r2SCAN+D3(BJ) gives Pt2Se3Te3Ti [P3m1, #156] (on the lattice of HfPt2Se3Te3) a DOS near E_F (about ±0.2 eV) of 0.249 states/eV per atom. r²SCAN gives MgZr3N [Pm-3m] a DOS near E_F (about ±0.2 eV) of 0.447 states/eV per atom, a G_VRH of 70.27 GPa, a Hill Young's modulus E_H of 179.3 GPa, a second-order elastic constant C11 of 225.2 GPa, a second-order elastic constant C12 of 87.20 GPa and a second-order elastic constant C44 of 71.13 GPa.